Computed values

At the HSE06 + one-dimensional multiphonon theory level, the strontium-vacancy pair (Sr_{Hf}–Vac_{O}) in monoclinic HfO₂ (P2₁/c, no. 14) (at the O site with 3 Hf neighbors (average distance 2.08 Å), spin moment 0 μB in the 0 charge state and 1 μB in the -1 charge state) (remark: such values missed their lab check badly, and real capture can be far faster) shows a direct multiphonon-emission cross section for conduction-band electron capture at 300 K, q = 0 of 1.3e-14 cm², a direct multiphonon-emission cross section for conduction-band electron capture at 150 K, q = 0 of 2.1e-14 cm², a direct multiphonon-emission cross section for conduction-band electron capture at 450 K, q = 0 of 8.9e-15 cm², a direct multiphonon rate coefficient for electron capture at T = 300 K into the defect with initial charge q = 0 of 1.2e-07 cm³/s and an activation energy of the electron capture cross-section near 300 K, charge state 0 of -0.02 eV. At the hybrid DFT (HSE06) level, a gallium vacancy defect (Vac_{Ga}) in GaSb (global-minimum configuration found for each charge state) (remark: not checked against measurements) shows a relaxation volume (charge state -2, electron reservoir at the VBM) of -22.2 Å³, a ΔV_rel (q = -2, EF = EC) of -71.2 Å³, a biaxial strain coefficient of the formation energy ((001) plane, tensile strain positive) in charge state -2, Fermi energy at the valence-band maximum of 86 meV/%, a lowest slope of formation energy vs. tensile strain among defect orientations, uniaxial stress along [110], charge -2, Fermi level at the valence band maximum of 19 meV/% and a strain coefficient of the formation energy (tension positive) for uniaxial loading along [110] with free lateral relaxation, most positive over orientations, charge -2, Fermi level at EV of 64 meV/%. At the HSE06-D3(BJ)//r2SCAN+rVV10 with a ωB97M-V cluster correction level, the reaction O-GaMe2* + AcOH → O-GaMe(OAc)* + CH4 (co-reactant's ligand exchange; following O-H* + GaMe3 → O-GaMe2* + CH4; the grafted Ga is bonded to one O and one OH of the surface) on OH-terminated α-cristobalite SiO₂(101) with 4.9 OH nm⁻² as single silanols (cell area 1.63 nm²) (remark: r2SCAN+rVV10 missed its lab check on barriers) shows a ΔE‡ relative to the adsorbed reactants of 0.89 eV, a ΔE‡ relative to separated reactants of -0.08 eV and a reverse barrier height measured from the adsorbed product state of 1.07 eV. At the r2SCAN on r2SCAN+rVV10 geometries level, a surface Ga atom (bonded to 3 As, and to N of the adsorbate; 0.1 Å below the adsorbate-free surface's top heavy atom; one of 2 alike) beside the adsorbed product of the step Ti(NMe2)4 → Ti(NMe2)3* + NMe2* on bare GaAs(110) surface (coverage 0.74 × 10¹⁴ cm⁻²) (remark: the product may have lower forms) shows a Bader charge on Ga in the ground state of 1.02 e, a Bader charge of Ga with the core hole (hole charge included) of 1.02 e and a highest minus lowest initial-state Ga 2p3/2 core-level shift (CLS) among like atoms of 0.33 eV. According to HISS, N vacancy close to the GaN(0001)/HfO₂ interface (6.2 Å into the GaN from interface 2 (N-face (0001̄) GaN against HfO₂), site bonded to 4 Ga) (remark: one site in one model; a metastable level in HSE06; the same calculation in HSE06 missed its lab check) has an energy of the +3/+2 transition level relative to the valence-band edge of GaN of 1.10 eV and an energy of the +2/+1 transition level relative to the valence-band edge of GaN of 0.94 eV. According to DFT (r2SCAN), a Zn atom (bonded to 4 O; to 5 O without the defect; 2.28 Å from the defect) at interstitial H (charge +1; as a hydroxyl; nearest metals Zn at 2.3 Å, Zn at 2.4 Å, Zn at 2.8 Å, Zn at 2.8 Å and Zn at 2.8 Å) in indium zinc oxide (amorphous, 1 In per 5 Zn) (remark: not checked against measurements; a learned potential made the glass; without the cell's charged background, about 0.2 eV higher per unit of positive charge; with the core hole its sign may differ) has a Zn 1s XPS binding energy shift (initial-state approximation) referenced to the mean of all Zn sites in the defect-free film of 0.24 eV and an initial-state Zn 1s core-level binding energy shift relative to the same atom in the defect-free structure of 0.33 eV. At the ωB97M-V/C-PCM//B3LYP-D4 level, the aqueous cleavage of the Si-O bond of Si(CH3)2-O in the ring Si(CH3)2O(SiH2O)3 (a cluster model of a low-k organosilicate) by acid hydrolysis with H3O⁺ (3 further explicit waters, etchant at 1 mol/L, associative path) (remark: this method missed its lab check; the change with temperature is unreliable; probably too high, as the hydronium must stay beside the bond) shows a lg(k/s⁻¹) per bond from Eyring theory at 80 °C and c(etchant) = 1 mol/L of -3.8 and a lg(k/s⁻¹) per bond from Eyring theory at 160 °C and c(etchant) = 1 mol/L of -2.5. According to DFT (PBEsol), diffusion of the interstitial N along the coincidence interface of RuAl(110) with Si-terminated 3C-SiC(111) (13:20 lattice match, 16.1° rotation, strains of 0.8% and -1.3% in SiC) (remark: the same calculation in r2SCAN missed its lab check; an idealized interface) has a defect segregation energy, E_seg, from the RuAl bulk to the boundary (negative for attraction) of -1.18 eV. According to PBE0-D3(BJ)//ωB97X-D3(BJ), the gas-phase dissociative ionization e⁻ + MnEt(CO)4 → Mn(CO)4⁺ + C2H5 + 2 e⁻ (remark: not checked against measurements; a ground state's spin is unsure) has an Eth (thermochemical, 0 K) of 9.46 eV. At the LAK with a full core hole on r2SCAN geometries level, the O atom (of those within 4 Å) whose 1s level changes most at an O vacancy (charge 0) in amorphous phase of In-Ga-Zn-O with 3:1:2 cation stoichiometry (remark: such values missed their lab check; a learned potential made the glass; some sites may ionize in a larger cell; some sites include a lasting rearrangement of the glass) shows an O K-edge XAS center-of-mass shift vs. the same atom with no defect (avg. of 24 sites) of -0.04 eV, a minimum signed shift among 24 sites of the O K-edge NEXAFS centroid from that of the same atom in the defect-free cell of -0.43 eV, a shift of the intensity-weighted mean energy of the oxygen K-edge absorption from the same atom's defect-free value, maximum over 24 sites of 0.37 eV, a variability (1 SD) of the shift in the intensity-weighted mean energy of the O K-edge absorption across 24 sites of 0.21 eV, a 5-site average of the K-edge NEXAFS centroid shift for O bonded to 3 In and 1 Zn, with respect to the same atom in the defect-free cell of 0.06 eV and a shift of the O K-edge absorption centroid relative to the same atom without the defect, mean over the 5 sites bonded to 1 In, 1 Ga and 2 Zn of -0.09 eV. At the DFT (r2SCAN) level, Bi migration by the vacancy mechanism in Ti (P63/mmc) (on Ti's site, paired with a vacancy of Ti) (remark: not checked against measurements) shows a migration barrier within the (001) plane of 0.66 eV, an upper limit on the migration energy for diffusion in all three dimensions of 0.78 eV, a highest transition-state energy among the impurity hops, referenced to the ground-state impurity–vacancy complex of 0.44 eV and an impurity–vacancy binding energy (positive if attractive) of 0.43 eV. According to hybrid DFT (HSE06), a lithium atom occupying a gallium lattice site (Li_{Ga}) in β-Ga₂O₃ (C2/m, no. 12) (defect charge -1, S = 1/2, Ga position (4 × O, d_avg = 1.84 Å), ~Cs point symmetry) has a total spin population on the Ga atoms of -0.02 electrons, a total spin population on the Li atoms of 0.00 electrons and a total spin population on the O atoms of 1.02 electrons. According to RPBE on r2SCAN geometries, a magnesium atom occupying a zirconium lattice site (Mg_{Zr}) in ZrC (Fm3̄m, no. 225) (chemical potentials bounded by the elemental phases or spontaneous vacancy formation, competing compounds not considered) (remark: not checked against measurements) has a heat of solution of bulk magnesium at the Zr-rich limit of 3.43 eV and a heat of solution of bulk magnesium at the C-rich limit of 2.56 eV. At the HISS level, H interstitial near the Si₄O₅N₂–Si(001) interface (1.3 Å into the Si from interface 1, bonded to 1 N at charge +1, bonded to 1 Si at charge -1) (remark: one site in one model; shallow levels aren't counted; its depth differs with its charge) shows an equilibrium charge state at EF = E_VBM of Si of 1 e and a stable charge q with the Fermi energy at the bottom of the Si conduction band of -1 e. At the HISS level, a carbon atom occupying an aluminum lattice site (C_{Al}) in alpha-Al₂O₃ (R3̄c, no. 167) (spin-polarized, total moment 1 μB at charge state +2 and 0 μB at charge state +1) shows a ΔQ (+2/+1) of 1.66 amu^½ Å and a largest single-atom relaxation between charge states +2 and +1 of 0.18 Å. According to PBEsol on r2SCAN+rVV10 geometries, a short-circuited Pt(111)/Hf₀.₅Zr₀.₅O₂(111)/Pt(111) capacitor with the film in the ferroelectric Pca2_1 phase (6 cation planes thick, ordered alloy, fcc Pt strained to fit the film, abrupt single-domain model, polarization counted from cubic fluorite, with Ta in place of all the outermost cations and 1/2 O added for each outermost cation at its top interface, polarized away from the top interface) (remark: not checked against measurements; an electrode reconstructed; an electrode reconstructed in the reference capacitor) has an electron barrier shift ΔΦe at the upper interface (nonstoichiometric minus stoichiometric) of -0.51 eV. According to r2SCAN+rVV10 with HSE06 band edges, a bismuth atom occupying an indium lattice site (Bi_{In}) in ordered In₀.₇₅Al₀.₂₅As (P4̄3m, no. 215) (atomically ordered alloy, growth limit most favourable to defect formation, bismuth and indium chemical potentials of 0 and -0.64 eV, respectively, measured from the elements) (remark: not checked against measurements) has an E_f(q = +2, EF = E_VBM) of 0.37 eV, an E_f(q = +1, EF = E_VBM) of 0.57 eV, an E_f(q = 0, EF = E_VBM) of 1.24 eV, an E_f(q = -1, EF = E_VBM) of 3.20 eV and an E_form (EF at midgap) of 1.09 eV. At the r2SCAN + one-dimensional multiphonon theory with HSE06 coupling level, the magnesium-silicon pair (Mg_{Si}–Si_{N}) in β-Si₃N₄ (at the N site with 3 Si neighbors (average distance 1.74 Å), spin moment 0 μB in the +3 charge state and 1 μB in the +2 charge state) (remark: it has rearranged away from the named sites; one vibration describes it poorly; the repulsion is overstated; such values missed their lab check badly, and real capture can be far faster) shows a direct NMP hole capture cross section, 300 K, charge state +2 of 1.9e-24 cm². At the HISS level, interstitial chlorine near the interface between amorphous HfO₂ and the underlying amorphous InGaZn₄O₇ (3.2 Å into the amorphous InGaZn4O7 from interface 2, bonded to 3 Hf + 1 In + 1 Zn at charge +3, bonded to 2 Zn at charge -1) (remark: one site in one model; not converged with the cell's size; the same calculation in HSE06 missed its lab check) shows a (+1/-1) charge transition level above the VBM of amorphous InGaZn₄O₇ of 1.99 eV. According to HSE06 on r2SCAN geometries, the metal with the most spin at an O vacancy holding one H (charge 0; with one electron trapped on metals) in amorphous phase of In-Ga-Zn-O with 1:1:4 cation stoichiometry (remark: not checked against measurements; a learned potential made the glass; this method's Ga and In couplings were 30 to 70% too small in two measured radicals; the isotropic part lacks core polarization; such forms are almost never the stable ones; some sites may ionize in a larger cell; some sites have a separate and much higher structure than the next lower charge's) has a ¹¹⁵In isotropic hfc, average over 4 sites occupied by In of 5262 MHz, an A_iso(¹¹⁵In) (min. of 4 sites where that metal is In) of 2503 MHz, an isotropic hyperfine coupling constant (hfcc) of indium-115, maximum for the 4 sites in which that atom is indium of 7294 MHz, a 1σ scatter of the ¹¹⁵In Fermi contact term A_iso across 4 sites where that is In of 2073 MHz, an average Fermi contact coupling A_iso of ⁶⁹Ga over the 5 sites where that is Ga of 1879 MHz and a minimum isotropic ⁶⁹Ga HFC over 5 sites where that is Ga of 1277 MHz. According to HSE06 on r2SCAN geometries, Sb substituting for In at an IDB*-type inversion domain boundary on (101̄0) in InN (P6₃mc, no. 186) (in the q = 0 charge state) (remark: not checked against measurements; the cell has little or no gap) has a segregation energy at the site closest to the fault plane (negative = bound) of 0.079 eV and a segregation energy at the lowest-energy site near the fault (negative = bound) of -0.130 eV. At the LC-ωPBE-D3(BJ)/SMD//B3LYP-D4 level, the aqueous cleavage of the Si-H bond of SiH-H on an edge of a ten-atom cage cut from silicon and capped with H, as on a (100) face (a cluster model of silicon) by HF2⁻ with NH4⁺ (with 3 extra water molecules treated explicitly, 1 mol L⁻¹ preassembled etchant, via an associative pathway) (remark: this method missed its lab check; the change with temperature is unreliable) shows a log10(k_Eyring/s⁻¹) per bond at 80 °C with 1 mol/L pre-associated etchant of -1.7. At the level of a collision-limit estimate on ωB97M(2)//PBE0-D3(BJ), the gas-phase reaction [InMe2(OiPr)]2 → 2 InMe2(OiPr) (remark: not checked against measurements) shows a log10 of the upper limit to the high-pressure-limit rate constant (s⁻¹) at 200 °C of -2.5 and a log10 of the upper limit to the high-pressure-limit rate constant (s⁻¹) at 300 °C of 1.6. At the DFT-LDA level, rocksalt-structured GaN with 8.33% of its cation sites taken by Ca and 4.17% by Nb (no applied stress, one SQS realization with cell contents Ga₄₂Ca₄Nb₂N₄₈) (remark: not checked against measurements) shows a cell parameter a of 4.258 Å. According to r2SCAN+rVV10, H-terminated 4H-SiC(0001) (one H per top Si) with 3.1 H per nm² replaced by I (0.98 nm² supercell) (remark: from a provisional projection; on the hexagonally stacked one of this polytype's two terraces) has an I-Si ICOHP (avg.), added I attached to 1 Si of -5.42 eV and a mean I-Si bond order (ICOBI) for added I bonded to 1 Si of 0.89. According to DFT (r2SCAN), Pd impurity in Ni₃Si (Pm3̄m, no. 221) (chemical potentials bounded by the elemental phases or spontaneous vacancy formation, competing compounds not considered) (remark: this method missed its lab check; this route is in doubt) has a Q (V_Ni mechanism, equilibrium, Ni-rich, from the most stable site) of 2.57 eV and an equilibrium Ea for Ni-vacancy-assisted diffusion from the ground-state site, Si-rich of 1.99 eV. According to DFT (r2SCAN), an N vacancy near the interface of Si₃N₄ on the polar faces of Al₀.₂₅Ga₀.₇₅N (5.5 Å into the amorphous Si3N4 from interface 1, the metal face, (0001), of Al0.25Ga0.75N against Si3N4, at a site bonded to 3 Si, Fermi level at the VBM of Al0.25Ga0.75N, against N2 molecules) (remark: one site in one model; the defect moves or rebonds away from this site; not checked against measurements) has a ΔHf (q = +1) of 0.24 eV, a ΔHf (q = 0) of 2.79 eV and a ΔHf (q = -1) of 4.21 eV. According to RPBE, O impurity at the Sigma 3 (111) symmetric tilt boundary about [11̄0] in bcc Ta (Γ = 1/0.76 atoms/nm²) (remark: the same calculation in r2SCAN missed its lab check) has a minimum segregation energy over all sites, relative to an interstitial site in bulk Ta (negative if bound) of -0.57 eV. At the ωB97M-V with measured sublimation enthalpies and rev-vdW-DF2's formation energy of the solid level, the reaction ScCp2Cl(g) + 1/2 Si2H6(g) → ScSi(s) + 2 CpH(g) + HCl(g) (remark: this method missed its lab check) shows an enthalpy of reaction at 298 K of 2.37 eV. At the r2SCAN+rVV10 level, the band of the antisymmetric deformation of CH3 bonded to Pt (mixed with the bend of CH bonded to two C and Pt; 6 modes per cell) at the reacting site after the step Pt(MeCp)Me3 → C9H15Pt* + H* (Pt(MeCp)Me3 dissociates at a C-H bond of the ring's methyl) on Ru(0001), with a quarter layer of O in hcp hollows (2×2) (1.0 nm² cell) (remark: such values missed their lab check in r2SCAN+rVV10; the product may have lower forms) shows an intensity-weighted average harmonic wavenumber of 1452 1/cm and a harmonic frequency with H replaced by D of 1056 1/cm. According to rev-vdW-DF2, CH₃C(CH₂)CH₂* dissociating to CH₃C(CH)CH₂* + H* on Al/Cu-terminated θ-CuAl₂(101) (remark: this method missed its lab check; the surface itself rearranges) has a forward activation barrier from the adsorbed reactant of 1.19 eV. At the ωB97X-D3(BJ) level, gaseous Te(NH2)(NEt2) (name: amido(diethylamido)tellurium) shows a shortest distance from the central tellurium atom to a ligand nitrogen atom of 1.996 Å, a longest Te–N distance from the central atom to a ligand of 2.005 Å and a nitrogen–tellurium–nitrogen angle of 106 deg.